First-principles data

According to r2SCAN+rVV10, CH3NH3AsO2·H2O (P21) has a bulk modulus K of 23 GPa.
According to r2SCAN, NiPt6Al2 (Fmmm) has a bulk modulus K of 233 GPa.
According to r2SCAN+rVV10, Hf3Te4 (P63/m) has a bulk modulus K of 56 GPa.
According to r2SCAN, La2AgGa (P4/mmm) has a bulk modulus K of 54 GPa.
According to r2SCAN+rVV10, CdBiSb (C2) has a bulk modulus K of 35 GPa.
At the r2SCAN+U level, Ba4FeRuO8 (Cmmm) shows a bulk modulus K of 108 GPa.
According to r2SCAN+U, Li2NiMn3O8 (P4332) has a bulk modulus K of 138 GPa.
At the r2SCAN level, Ni4AuZn5 (P4/mmm) shows a bulk modulus K of 159 GPa.
According to r2SCAN, Sr2IrTaO6 (Fm-3m) has a bulk modulus K of 197 GPa.
At the r2SCAN level, Fe3CuSb12 (R-3) shows a bulk modulus K of 80 GPa.
According to r2SCAN, Ta3Ru4Al (P4/mmm) has a bulk modulus K of 252 GPa.
At the r2SCAN level, Ba3Sc(CO3)F7 (Cmcm) shows a bulk modulus K of 64 GPa.
At the r2SCAN level, Pd5CdAs (P4/mmm) shows a bulk modulus K of 154 GPa.
At the r2SCAN+U level, Sr3Fe2HfO9 (P-3m1) shows a bulk modulus K of 163 GPa.
At the r2SCAN level, SrCo4Si6 (I-42m) shows a bulk modulus K of 151 GPa.
At the r2SCAN level, Sr6PdAu5 (Cmmm) shows a bulk modulus K of 44 GPa.
According to r2SCAN, Sc2TiZnN (P4/mmm) has a bulk modulus K of 130 GPa.
At the r2SCAN level, ErPdSn (P-62m) shows a bulk modulus K of 107 GPa.
At the r2SCAN level, copper germanium sulphide (Cu2GeS3) (Fdd2) shows a bulk modulus K of 82 GPa.
According to r2SCAN+rVV10, Hf2Sb3Te (Cm) has a bulk modulus K of 85 GPa.
At the r2SCAN level, Nb5Cr (Cmmm) shows a bulk modulus K of 151 GPa.
At the r2SCAN level, Zr3MnRu4 (P4/mmm) shows a bulk modulus K of 188 GPa.
At the r2SCAN level, ScMnB4 (Pbam) shows a bulk modulus K of 219 GPa.
According to r2SCAN, SrCu2F6 (C2/m) has a bulk modulus K of 61 GPa.
According to r2SCAN+rVV10, AgSnTe2 (R-3m) has a bulk modulus K of 60 GPa.
According to r2SCAN+rVV10, AgIn3As2Te2 (P-4m2) has a bulk modulus K of 52 GPa.
At the r2SCAN level, Y2Co2SnSiC (Cm) shows a bulk modulus K of 111 GPa.
According to r2SCAN, Sc2AuC (P63/mmc) has a bulk modulus K of 112 GPa.
At the r2SCAN level, U2Rh2In (P4/mbm) shows a bulk modulus K of 117 GPa.
According to r2SCAN, Ni8RuS8 (Fm-3m) has a bulk modulus K of 138 GPa.
According to r2SCAN, Ca2RhIr3Sb4 (P-4m2) has a bulk modulus K of 121 GPa.
According to r2SCAN, HfFeBC (P4/nmm) has a bulk modulus K of 231 GPa.